[DFT (r2SCAN)] AlIn4CuSe8 (space group P-42m), substitutional S impurity at the Se site (next to 1 Cu and 2 In), on 1 of 16 sublattice sites: substitution energy = -0.1 eV
[r²SCAN+rVV10] In3Al3PAs5 (space group Pm), S substituting for As (site 3 of 5), 1 in 10: substitution energy = 0.0 eV
[hybrid DFT (HSE06)] ZnAg3Y4 (space group P4/mmm), substitutional Sn impurity at the Zn site, on 1 of 4 sublattice sites (remark: doubtful): substitution energy = -0.8 eV
[r²SCAN+D3(BJ)] Ta2Se (space group P4/nmm), substitutional Ca impurity at the Ta site (13-fold site), on 1 of 16 sublattice sites: substitution energy = -0.6 eV
[DFT (r2SCAN)] PdNiGe (space group P4/nmm), Au substituting for Ni, 1 in 8: substitution energy = 1.6 eV
[DFT (PBEsol)] FeLa2LiO6 (space group R-3), substitutional Rh impurity at the Fe site, on 1 of 4 sublattice sites (remark: not the ground state): substitution energy = 2.4 eV
[PET-OMat-S (machine-learned potential)] Al3Mg9Ba (space group C2/m), substitutional Ag impurity at the Mg site (10-fold site), on 1 of 36 sublattice sites: substitution energy = -0.6 eV
[DFT (PBEsol)] TcSi (space group P213), Pb substituting for Si, 1 in 16: substitution energy = 3.8 eV
[SevenNet-l3i5+D3(BJ) (machine-learned potential)] indium sesquitelluride (space group Cm), substitutional Sb impurity at the Te site (3-fold site), on 1 of 21 sublattice sites: substitution energy = 0.5 eV
[r²SCAN+rVV10] dipalladium silicide (space group P31m), substitutional Cu impurity at the Pd site (4-fold site), on 1 of 18 sublattice sites: substitution energy = 0.9 eV
[DFT (PBEsol)] ScZn2BiO6 (space group R3), In substituting for Zn (site 2 of 2), 1 in 8: substitution energy = -0.3 eV
[BLYP] Ni2ZrSi2 (space group I4/mmm), substitutional Pd impurity at the Zr site, on 1 of 5 sublattice sites (remark: doubtful: it includes the strain energy of another functional's geometry): substitution energy = 2.6 eV
[DFT (LDA)] Al6Ge5 (space group R-3c), Pd substituting for Al, 1 in 24 (remark: doubtful: it includes the strain energy of another functional's geometry): substitution energy = 0.1 eV
[PET-MAD-S 1.6 (machine-learned potential)] Al2Ta3C (space group P4_132), substitutional Rh impurity at the Al site, on 1 of 8 sublattice sites: substitution energy = -0.6 eV
[r²SCAN+D3(BJ)] cubic Y2O3 (space group Ia-3), Sn substituting for Y (site 1 of 2), 1 in 16: substitution energy = 7.0 eV
[PET-MAD-S 1.6 (machine-learned potential)] Ge5SSe3Te (space group R3m), substitutional Ga impurity at the Ge site (next to 3 S), on 1 of 20 sublattice sites: substitution energy = -0.6 eV
[DFT (LDA)] Co3V (space group Pm-3m), substitutional Pt impurity at the Co site, on 1 of 24 sublattice sites (remark: doubtful: it includes the strain energy of another functional's geometry): substitution energy = -0.2 eV
[hybrid DFT (HSE06)] Ti2Pt (space group I4/mmm), Co substituting for Pt, 1 in 9: substitution energy = 2.2 eV
[hybrid DFT (HSE06)] AlB2-type HfB2 (space group P6/mmm), Pd substituting for Hf, 1 in 8 (remark: doubtful: it includes the strain energy of another functional's geometry): substitution energy = 5.0 eV
[GAM] scandium oxide fluoride (space group P4_12_12), substitutional P impurity at the O site, on 1 of 16 sublattice sites (remark: doubtful: it includes the strain energy of another functional's geometry): substitution energy = 7.1 eV
[PET-OMat-S (machine-learned potential)] sphalerite (zinc(II) sulfide), substitutional Si impurity at the S site, on 1 of 16 sublattice sites: substitution energy = 4.3 eV
[PET-OMat-S (machine-learned potential)] MgC2 (space group P42/mnm), Se substituting for Mg, 1 in 16: substitution energy = 4.5 eV
[DFT (r2SCAN)] Al9Pd13 (space group P-3m1), substitutional Co impurity at the Pd site (site 1 of 4), on 1 of 26 sublattice sites: substitution energy = 0.9 eV
[optB88-vdW] Al9Mo3Ti4 (space group P4/mmm), substitutional W impurity at the Ti site (site 2 of 3), on 1 of 8 sublattice sites (remark: doubtful: it includes the strain energy of another functional's geometry): substitution energy = 1.0 eV
[SCAN] Rh2Al5 (space group P63/mmc), Ge substituting for Al (next to 6 Al and 6 Rh), 1 in 20 (remark: doubtful: it includes the strain energy of another functional's geometry): substitution energy = 1.6 eV
[PET-OMat-S+D3(BJ) (machine-learned potential)] Mg8SiGe3 (space group Pm-3m), substitutional Sb impurity at the Ge site, on 1 of 6 sublattice sites: substitution energy = 0.2 eV
[WC] AlInZnZr (space group Pmmm), substitutional Mg impurity at the In site, on 1 of 8 sublattice sites (remark: doubtful: it includes the strain energy of another functional's geometry): substitution energy = 0.0 eV
[DFT (PBEsol)] WRh3 (space group P63/mmc), Hf substituting for W, 1 in 6: substitution energy = -1.9 eV
[PET-MAD-S 1.6+D3(BJ) (machine-learned potential)] SnHgAg2Te4 (space group I-42m), substitutional Li impurity at the Hg site, on 1 of 4 sublattice sites: substitution energy = -1.4 eV
[PET-OMat-S+D3(BJ) (machine-learned potential)] 3R-molybdenum(IV) sulfide, substitutional Si impurity at the Mo site, on 1 of 12 sublattice sites: substitution energy = 3.5 eV
[optPBE-vdW] ZnNi4U (space group F-43m), substitutional Al impurity at the Ni site, on 1 of 16 sublattice sites: substitution energy = 0.0 eV
[DFT (PBEsol)] NaH2S2O4 (space group C2), substitutional Se impurity at the S site (2-fold site), on 1 of 8 sublattice sites (remark: doubtful: the cell isn't fully relaxed): substitution energy = 0.2 eV